Computed values

1. a-In–Ga–Zn–O with cation ratio In:Ga:Zn = 4:2:3, O atom (bonded to 1 Ga and 2 Zn at 1.83 to 1.99 Å), defect-free, melt-quenched sample 2: r2SCAN with semicore states (remark: such values missed their lab check; a learned potential made the glass) quadrupole coupling C_Q of ¹⁷O 4.68 MHz
2. a-InGaZnO4, O atom (bonded to 4 In; 3.28 Å from the defect) at an O vacancy (charge +2; the missing O was bonded to 1 In, 1 Ga and 2 Zn; nearest metals Zn at 2.2 Å, Zn at 2.4 Å, In at 2.4 Å, Ga at 3.0 Å and In at 3.6 Å): r2SCAN (remark: such values missed their lab check; a learned potential made the glass; includes a lasting rearrangement of the glass) quadrupole coupling C_Q of ¹⁷O -2.58 MHz, field-gradient asymmetry η 0.37
3. a-In–Ga–Zn–O with cation ratio In:Ga:Zn = 5:1:3, O atom (bonded to 2 In and 2 Zn; 3.79 Å from the defect) at an O vacancy (charge +2; the missing O was bonded to 1 Ga and 2 Zn; nearest metals Zn at 2.4 Å, Ga at 2.5 Å, Zn at 2.7 Å, Zn at 3.0 Å and Zn at 3.4 Å): LAK on r2SCAN geometries (remark: such values missed their lab check; a learned potential made the glass; includes a lasting rearrangement of the glass; the sign means little, as η is near 1) quadrupole coupling C_Q of ¹⁷O -0.94 MHz
4. a-In–Ga–Zn–O with cation ratio In:Ga:Zn = 10:1:1, O atom (neighbours In at 2.04 Å (which has 5 O), In at 2.08 Å (5 O), In at 2.22 Å (5 O); 2.71 Å from the defect) at interstitial H (charge -1; as H on metal; nearest metals In at 1.8 Å, In at 1.8 Å, In at 3.2 Å, In at 3.3 Å and In at 3.5 Å): r2SCAN (remark: such values missed their lab check; a learned potential made the glass; usually not the lowest form at this charge; includes a lasting rearrangement of the glass; the sign means little, as η is near 1) quadrupole coupling C_Q of ¹⁷O 4.67 MHz, field-gradient asymmetry η 0.93
5. a-In–Ga–Zn–O with cation ratio In:Ga:Zn = 1:4:1, O atom (bonded to 1 In and 2 Ga at 1.84 to 2.46 Å), defect-free, melt-quenched sample 1: r2SCAN with semicore states (remark: such values missed their lab check; a learned potential made the glass) quadrupole coupling C_Q of ¹⁷O -3.49 MHz
6. amorphous In-Ga-Zn oxide (In:Ga:Zn = 2:2:1), O atom (bonded to 2 In, 1 Ga and 1 Zn at 1.87 to 2.59 Å), defect-free, quenched sample 2: LAK on r2SCAN geometries (remark: such values missed their lab check; a learned potential made the glass) quadrupole coupling C_Q of ¹⁷O -3.08 MHz
7. a-In–Ga–Zn–O with cation ratio In:Ga:Zn = 3:2:1, O atom (bonded to 1 In and 2 Ga; to 2 In and 2 Ga without the defect; 1.96 Å from the defect) at interstitial H (charge -1; as a hydroxyl; nearest metals Zn at 2.5 Å, Ga at 2.5 Å, In at 2.7 Å, In at 2.8 Å and Ga at 3.0 Å): LAK on r2SCAN geometries (remark: such values missed their lab check; a learned potential made the glass; metals trap two of the electrons, and in HSE06 such forms are almost never as stable as charge +1; the sign means little, as η is near 1) quadrupole coupling C_Q of ¹⁷O -2.61 MHz
8. a-In–Ga–Zn–O with cation ratio In:Ga:Zn = 1:2:1, O atom (bonded to 1 In, 1 Ga and 2 Zn at 1.82 to 2.30 Å), defect-free, melt-quenched sample 2: HSE06 on r2SCAN geometries (remark: such values missed their lab check; a learned potential made the glass) quadrupole coupling C_Q of ¹⁷O -3.67 MHz
9. amorphous GaZnO_x (Ga/Zn = 2/1), O atom (bonded to 3 Ga; 2.65 Å from the defect) at an O vacancy holding one H (charge -1; as H on metal; the missing O was bonded to 3 Ga; nearest metals Ga at 1.9 Å, Ga at 1.9 Å, Ga at 2.3 Å, Zn at 3.2 Å and Ga at 3.3 Å): LAK on r2SCAN geometries (remark: such values missed their lab check; a learned potential made the glass; metals trap two of the electrons, and in HSE06 such forms are almost never as stable as charge +1) quadrupole coupling C_Q of ¹⁷O 5.72 MHz
10. amorphous In-Ga-Zn oxide (In:Ga:Zn = 4:1:1), O atom (bonded to 2 In and 2 Zn; 3.06 Å from the defect) at an O vacancy holding one H (charge +1; as H on metal; the missing O was bonded to 2 In, 1 Ga and 1 Zn; nearest metals In at 2.1 Å, Ga at 2.1 Å, In at 2.2 Å, Zn at 2.4 Å and Zn at 3.4 Å): HSE06 on r2SCAN geometries (remark: such values missed their lab check; a learned potential made the glass) quadrupole coupling C_Q of ¹⁷O -1.40 MHz
11. a-Ga2O3, O atom (bonded to 3 Ga; 3.17 Å from the defect) at an O vacancy (charge 0; the missing O was bonded to 4 Ga; nearest metals Ga at 1.5 Å, Ga at 1.8 Å, Ga at 2.3 Å, Ga at 2.3 Å and Ga at 3.4 Å): r2SCAN (remark: such values missed their lab check; a learned potential made the glass) quadrupole coupling C_Q of ¹⁷O 4.40 MHz, field-gradient asymmetry η 0.39
12. amorphous In-Ga oxide (In:Ga = 1:2), O atom (bonded to 2 In and 1 Ga; 3.18 Å from the defect) at an O vacancy holding one H (charge +1; as H on metal; the missing O was bonded to 4 In; nearest metals In at 2.1 Å, In at 2.2 Å, In at 2.3 Å, Ga at 3.3 Å and In at 3.6 Å): r2SCAN (remark: such values missed their lab check; a learned potential made the glass) quadrupole coupling C_Q of ¹⁷O 4.93 MHz, field-gradient asymmetry η 0.52